First-principles data

According to DFT (r2SCAN), B2 HfRu has a B0 of 209 GPa.

According to DFT (r2SCAN), pyrite-type gold diantimonide has a B0 of 81 GPa.

According to DFT (r2SCAN), Hf3Ge [P4_2/n] has a B0 of 130 GPa.

At the DFT (r2SCAN) level, CuFeSeS [Pmm2] shows a B0 of 77 GPa.